Computed values

## orthorhombic dicopper sulfide in Cmcm
r2SCAN results
E_form: -0.2 eV atom⁻¹
measured: Cu2S (P21/c): formation enthalpy = -19 kcal/mol (crystalline, from alpha sulfur)

## monoclinic LiAgCd2Ga2S6 in Pc
the study of doping limits (r2SCAN, against HSE06's band edges) results
p-type pinning energy relative to the VBM: 0.89 eV
E_CBM − E_pin for n-type doping: 0.66 eV
lower of the two doping limits, each measured into the gap from its band edge: 0.66 eV

## Zr8C7As2 in P-3m1
r2SCAN results
E_form: -0.9 eV atom⁻¹

## triclinic Al16O23 in P1
r2SCAN results
E_form: -3.2 eV atom⁻¹

## triclinic SnV2Br6 in P-1
HSE06 results
calculated Eg (direct): 2.75 eV

## rhombohedral Ba2Sr2Ga2TiTeO12 in R-3m
r2SCAN results
high-frequency dielectric constant ε∞ (r2SCAN): 4.52

## PtGaSn in F-43m
r2SCAN results
modulus of elasticity in shear: 28 GPa
Young's modulus E: 78 GPa

## monoclinic Ba24Ca24Mg23Si3P46 in Cm
LAK results
decomposition energy ΔEd (compound minus competing phases): 27 meV per atom

## LaEuN3 in Cmcm, interstitial He
r2SCAN results
E_bind (single He interstitial): -1.54 eV
ΔV on adding one He atom: 7.1 Å3
change in total magnetization of the cell upon insertion of one He atom: -0.03 μ_B

## monoclinic Ba2Ag(PO4)2 in C2/m
HSE06 results
calculated Eg (direct): 2.29 eV

## NaZn3GaTeSe4 in P212121
HSE06 results
calculated bandgap: 2.2 eV

## monoclinic Sb4TeSe5 in Cm
r2SCAN+rVV10 results
volume per atom: 29 A^3/atom

## monoclinic K3Li6BaMn2O8 in C2/c
r2SCAN+U results
remark: the magnetic order is undecided
magnetization M: 0.0 μB/atom

## tetragonal Ti6Ru3ZnAl2(316) surface in I4/mmm
r2SCAN results
vacuum work function: 3.8 eV

## monoclinic GeSeS in P2_1/c
r2SCAN+D4 results
modulus of elasticity in shear: 10 GPa
Young's modulus E: 24 GPa

## tetragonal Zn8Be8Ge15RuN32(111) surface in P-4
r2SCAN results
remark: may be polar
surface energy: 2.4 J/m²

## CsNiO2 in I-42d
r2SCAN+U results
largest atom-resolved magnetic moment: 1.79 μ_B
magnetization: 0.00 T
energy advantage of parallel spin alignment over the best alternative arrangement: -279 meV per magnetic atom

## tetragonal Mg3Pd6Ga2Sb in I4/mmm
PBEsol results
bulk modulus: 93 GPa

## monoclinic KSc2NbS4 in P2/c
r2SCAN results
mass per unit volume: 3.58 g cm⁻³
decomposition energy ΔEd (compound minus competing phases): 161 meV per atom
crystal binding energy relative to isolated atoms: 5.10 eV atom⁻¹
total DOS at the Fermi energy: 0.54 per eV per atom

## delafossite AuAlO2 in R-3m
QSGW with the vertex results
quasiparticle band gap from QSGW including vertex corrections: 2.07 eV
smallest direct gap in vertex-corrected quasiparticle self-consistent GW: 3.30 eV

## monoclinic Ge30Sb7 in P2/m
r2SCAN+rVV10 results
calculated bandgap: 0.0 eV

## trigonal Sr10(O2)(PO4)6 in P-3
r2SCAN results
volume per atom: 14 A^3/atom

## monoclinic TlY2Cl7 in P2_1/c, neutral vacant Cl site, Cl-rich chemical potentials
r2SCAN+rVV10 results
formation energy E_f: 4.4 eV

## orthorhombic LaThGeSi3 in Imm2
HSE06 results
E_form: -0.7 eV atom⁻¹